{"formula": "sublimation 1/2 Li2(hmds)2(C4H10O)2(s) → LiC10H28NOSi2(g) (C4H10O has SMILES CCOCC)", "case": "crystal of discrete molecules packed in P-4n2, 2 f.u. in the primitive cell", "xc": "r2SCAN+rVV10//rev-vdW-DF2", "remark": "the same calculation in rev-vdW-DF2 missed its lab check on differences between like compounds", "solid-to-gas enthalpy change at 298 K [kJ mol⁻¹]": 155.8}
{"formula": "solid Pt(C9H5F5NO)2 (C9H5F5NO has SMILES [O-]C(=Cc1ccccn1)C(F)(F)C(F)(F)F)", "case": "molecular solid in P21/c, primitive cell of 2 formula units, assumed to pack like the corresponding palladium compound", "xc": "r2SCAN+rVV10//rev-vdW-DF2", "remark": "the same calculation in rev-vdW-DF2 missed its lab check on differences between like compounds", "solid-to-gas enthalpy change at 298 K [kJ mol⁻¹]": 172.7}
{"formula": "solid Cr(C5H4Me)2", "case": "crystal of discrete molecules packed in P21/c, 4 f.u. in the primitive cell", "xc": "rev-vdW-DF2", "remark": "this method missed its lab check on differences between like compounds; this functional's sublimation energies depend on the pseudopotentials", "solid-to-gas enthalpy change at 298 K [kJ mol⁻¹]": 88.6}
{"formula": "solid Er(iPr-guan)3", "case": "molecular crystal, space group P-1, 2 formula units per primitive cell", "xc": "PBE0-D4//rev-vdW-DF2", "remark": "the same calculation in rev-vdW-DF2 missed its lab check on differences between like compounds", "solid-to-gas enthalpy change at 298 K [kJ mol⁻¹]": 115.5}